First-principles data

a-TiO2 (4.1 OH/nm²), reaction O-H* + HfCpCl3 → O-HfCl3* + CpH (HfCpCl3 = trichloro(cyclopentadienyl)hafnium), A = 1.46 nm², P = 10 Pa by transition-state theory on rev-vdW-DF2//r²SCAN+rVV10 (remark: this method missed its lab check on sticking probabilities; one patch of a glass that a learned potential made; with estimated vibrations) => log10(net TOF / s⁻¹) at 150 °C, without competing reactions 1.2, log10(net TOF / s⁻¹) at 250 °C, without competing reactions 1.1, log10(net TOF / s⁻¹) at 350 °C, without competing reactions 0.5, log10(net TOF / s⁻¹) at 450 °C, without competing reactions 0.1
pristine Ru(0001), reaction [C6H17NSi2]H* + Hf(NMe2)4 → [C6H17NSi2]Hf(NMe2)3* + HNMe2 (Hf(NMe2)4 = tetrakis(dimethylamido)hafnium) at a full inhibitor layer of hexamethyldisilazane (bound by SiMe3(NHSiMe3) → Si2C6H18N* + ½ H2; 1.9 per nm²), A = 1.57 nm², P = 10 Pa by transition-state theory on optB88-vdW//r²SCAN+rVV10 (remark: not checked against measurements; other bonds change too; with estimated vibrations) => log10(net TOF / s⁻¹) at 150 °C, without competing reactions -2.3, log10(net TOF / s⁻¹) at 250 °C, without competing reactions -3.2, log10(net TOF / s⁻¹) at 350 °C, without competing reactions -3.7
a-SiO2 (4.1 OH/nm²), reaction O-H* + Ru(PhEt)(Et-chd) → O-Ru(PhEt)(Et-chd·H)* (Ru(PhEt)(Et-chd) = (1-ethyl-1,4-cyclohexadiene)(ethylbenzene)ruthenium) at a full inhibitor layer of bis(dimethylamino)dimethylsilane (bound by SiMe2(NMe2)2 + H* → SiC4H12N* + C2H7N; 2.1 per nm²), less one molecule per cell,, A = 1.45 nm², P = 10 Pa by transition-state theory on optB88-vdW//r²SCAN+rVV10 (remark: not checked against measurements; a spectator ligand has slipped on or left its metal; one patch of a glass that a learned potential made; the product can fall back, so it assumes a further step that takes 1 s; the reference layer relaxed to a lower form; the slab has a lower form; with estimated vibrations) => log10(net TOF / s⁻¹) at 150 °C, without competing reactions -12.9, log10(net TOF / s⁻¹) at 250 °C, without competing reactions -13.0, log10(net TOF / s⁻¹) at 350 °C, without competing reactions -13.6
pristine W(110), reaction [C2H5O]* + Hf(NEtMe)4 → NEtMe* + [C2H5O]Hf(NEtMe)3 (Hf(NEtMe)4 = tetrakis(ethylmethylamido)hafnium) at a full inhibitor layer of ethanol (bound by EtOH → C2H5O* + ½ H2; 6.7 per nm²), A = 1.48 nm², P = 10 Pa by transition-state theory on rev-vdW-DF2//r²SCAN+rVV10 (remark: not checked against measurements; a structure isn't fully relaxed; an inhibitor lifts off the surface, over an unknown barrier; from a constrained structure, not a true saddle; the final products' energy is unknown; with estimated vibrations) => log10(net TOF / s⁻¹) at 150 °C, without competing reactions -58.8, log10(net TOF / s⁻¹) at 250 °C, without competing reactions -49.0, log10(net TOF / s⁻¹) at 350 °C, without competing reactions -42.2